DFT results

amorphous 1:1:2 indium-gallium-zinc oxide, O atom (bonded to 2 Ga and 1 Zn; 3.30 Å from the defect) at interstitial H (charge -1; as a hydroxyl; nearest metals Ga at 2.3 Å, Zn at 2.5 Å, Ga at 2.5 Å, Ga at 2.8 Å and Zn at 3.0 Å) / r²SCAN (remark: such values missed their lab check; a learned potential made the glass; metals trap two of the electrons, and in HSE06 such forms are almost never as stable as charge +1; includes a lasting rearrangement of the glass) / NQCC C_Q for ¹⁷O 5.08 MHz / electric field gradient asymmetry parameter 0.24
α-quartz SiO2 [P3221, No. 154], Hf-Al pair (HfSi–AlSi), charge 0, C1 symmetry, atom: the defect's Al, with 4 O as neighbours / r²SCAN / maximum eigenvalue of the atom's 3×3 on-site Hessian block (all other atoms frozen) 37.7 eV/Å² / middle eigenvalue of the on-site force-constant matrix with all other atoms held fixed 27.9 eV/Å² / smallest eigenvalue of the on-site force-constant matrix with all other atoms held fixed 15.2 eV/Å²
bare Ge(100) slab with p(2×2) dimer buckling, C atom (in C6H18HfN3; bonded to 3 H and N; C-N 1.45 Å; one of 2 alike) of the adsorbed product of the step Hf(NMe2)3* → Hf(NMe2)2* + NMe2* (earlier: Hf(NMe2)4 dissociates at its bond to NMe2), coverage = 0.78/nm2 / PBEsol ΔSCF on r2SCAN+rVV10 geometries (remark: its lab check passed, but had no case like this; the product may have lower forms) / C 1s BE (vs. E_vac of the adsorbate-free surface, one-point calibration to experiment) 290.39 eV
Ge4Se3S [P-1], Rh on Ge's site, an ordered alloy, on the 2i site with 1 S + 2 Se neighbours at a mean 2.53 Å / DD-RSH-CAM (remark: a lower state may be missing) / free-to-bound emission linewidth at 300 K (hole capture in charge state -1) 0.29 eV
InAl3As4 [P-43m], Ba on In's site, an ordered alloy / DD-RSH-CAM (remark: this method missed its lab check on levels) / zero-phonon line for electron capture in charge state 0 1.28 eV / reorganisation energy λ for electron capture by a centre of charge 0 0.25 eV / mean phonon energy ħω for electron capture at q = 0 23 meV / classical CC-diagram barrier to nonradiative electron trapping by a defect of charge 0 1.07 eV / PL peak position for radiative electron capture by the 0 charge state 1.03 eV / photoluminescence linewidth at 300 K for recombination of a conduction-band electron with the defect in charge state 0 0.28 eV
CO adsorbed on GaN(0001), with three Cl for every four top Ga atoms, coverage 0.95 per nm², intact / r2SCAN+rVV10 (remark: distant slab atoms move, so it may depend on the cell's size; the slab has an unscreened polarization field) / deformation energy of the substrate 0.75 eV / distortion energy of the adsorbate, E_dist,ads 0.00 eV / adsorbate-slab interaction energy, excluding deformation energies -1.01 eV / nonlocal dispersion contribution to the adsorption energy -0.16 eV / change in vibrational zero-point energy (ZPE) due to adsorption 0.07 eV / ω_max of the adsorbate (harmonic) 2219 cm⁻¹
cubic BN (F-43m) with Zn on 6.25% of the B sites (5.3×10²¹ cm⁻³), periodic array of neutral dopants, at the undoped r2SCAN lattice, no spin-orbit coupling / r²SCAN (remark: not checked against measurements; its carriers are neither clearly free nor bound; the valence band edge is ill-defined) / calculated mean energy of the in-gap dopant band (VBM = 0) 0.14 eV / calculated onset of the in-gap impurity band (VBM set to zero) -0.21 eV / calculated in-gap impurity band top (VBM = 0) 0.51 eV / fractional occupation of the impurity band in the band gap 60 % / Zn-projected weight of the in-gap impurity band 18 % / contribution of the atoms neighboring Zn to the in-gap impurity band 41 %
monoclinic ZrO2 [P21/c], Si on Zr's site next to Ti on Zr's site, charge -1, spin 1/2, about C1 symmetry, nucleus: Zr with 7 O at 2.07 to 2.25 Å, 3.37 Å from the atom with the most spin / r2SCAN on HSE06 geometries (remark: not checked against measurements) / quadrupolar coupling constant of ⁹¹Zr -25.6 MHz
initially bare β-Si3N4(10-10), then modified (2 N replaced by 3 O: 3.0 per nm²), recoil ejection of Si from the surface, kick along the outward normal to the Si atom, which has 2 Si-N and 2 Si-O bonds to the surface and lies 0.88 Å below the highest atom, 1.32 nm² cell at 0 K / HSE06 on r2SCAN geometries (remark: not checked against measurements) / energy required to fully detach neutral Si without re-optimisation of any atomic positions 17.21 eV
H diffusing along the (11-23)[1-100] STGB of hcp Ru / r²SCAN (remark: this method missed its lab check) / segregation energy from the energetically most favorable site in bulk ruthenium (negative if exothermic) -0.20 eV
RhCl(PF3)2(ads) → Rh(PF3)2(ads) + Cl(ads) on Rh(211) at a Cl precoverage of 5.6 nm⁻², 1.78 nm² of surface per periodic cell / harmonic transition-state theory on rev-vdW-DF2 (remark: this method missed its lab check on clean surfaces' barriers; the saddle has no imaginary mode on a rigid slab; may be too fast, as any rise to the separated fragments isn't counted) / log10(reaction probability per collision from the gas) at 300 °C, site blocking by the layer ignored 0.0
reaction Al(CH3)(Cp)* → Al(Cp)* + CH3* on Al/Cu-terminated θ-CuAl2(101) / r2SCAN+rVV10//rev-vdW-DF2 (remark: this method puts whole depositions too far uphill) / surface reaction energy ΔE, each adsorbate in its own cell -0.11 eV
Ru(acac)3 adsorbed on Al-terminated RuAl(100) precovered with 4.3 C2H5 per nm², 1.61 nm² cell, acac: acetylacetonate / rev-vdW-DF2 / shortest interfacial O–Al bond, adsorbate O to surface Al 1.78 Å / d_max(C-C) within the adsorbate 1.51 Å / longest Ru-O bond length in the adsorbate 2.29 Å / longest C-O bond length in the adsorbate 1.41 Å / longest Ru-C bond length in the adsorbate 2.43 Å
the gas-phase protolysis MoO2(OH)Br + H2O → MoO2(OH)2 + HBr / ωB97X-D3(BJ) / ΔS_rxn at 298 K and 1 bar -10.0 J/(mol K) / ZPE contribution to the enthalpy of reaction -8.0 kJ mol⁻¹
single Re adatom on clean NiSi(010) (Pnma setting with b as the shortest axis), adsorbate–surface reactions permitted / RPBE (remark: the same calculation in r2SCAN+rVV10 missed its lab check; it reacts with the surface, and a lower structure may well be missing; the thin slab distorts; the surface is metastable, as it has a lower form) / energy gain on adsorption of an isolated atom, E(slab) + E(free atom) − E(adatom/slab) 6.17 eV
α-Al2O3 [R-3c, No. 167], La-Hf pair (LaAl–HfAl), charge 0, spin 1/2, about C3 symmetry, nucleus: O with 3 Al at 1.84 to 1.98 Å and 1 Hf at 2.06 Å, 2.06 Å from the atom with the most spin, mean of 3 alike / HSE / ¹⁷O HFC principal value Aii (lowest in magnitude) 3.52 MHz / principal component of A(¹⁷O) with the second-largest magnitude 3.82 MHz / ¹⁷O principal hyperfine coupling constant (largest in magnitude) -3.94 MHz / core-polarization contribution to the ¹⁷O isotropic hyperfine coupling constant 1.24 MHz